When Sr₃HfFeRuO₉ [P3m1, No. 156] is calculated with mBEEF, the total magnetic moment per atom is 0.3 Bohr magnetons per atom.

When copper zinc tin sulfide (Cu₂ZnSnS₄) [Ama2, No. 40] is calculated with DFT (LDA), the near-Fermi-level density of states (DOS, window half-width ≈ 0.4 eV) is 0.297 states/eV per atom.

We ran DFT (PBEsol) on MnCo₄Pd [P2/m, No. 10] and found that its V/N is 12 Å³ per atom.

When Ti2TaSn [P42/mmc] (-2% biaxial strain in the (001) plane) is calculated with hybrid DFT (HSE06), the near-Fermi-level density of states (DOS, window half-width ≈ 0.2 eV) is 1.306 states/eV per atom, the strain energy Es is 12.08 meV per atom and the average in-plane stress (tensile positive) is -5.389 GPa.